Formula & Space group & System & Method & Remark & Result \\
\hline
zincblende CdS & F$\bar{4}$3m & S-site Br & HSE & a further charge may be stable; this method missed its lab check & maximum stable charge state, q$_{max}$ 1 e; lowest stable charge state 0.00 e \\
hydroxylated (001) surface of anatase TiO$_2$ with 4.7 terminal OH groups per nm² & - & F atom (bonded to Ti of the surface) of intact adsorbed ClF3, at a coverage of 0.78/nm² & r2SCAN on r2SCAN+rVV10 geometries & the real surface's full reconstruction is left out; partly dissociated, with a bond stretched by over 18% & ground-state Bader charge of F -0.62 e; q$_{Bader}$(F) with the core hole (hole charge included) 0.01 e; adsorbate Bader electron gain in the core-hole state (overstates charge transfer) 0.29 \\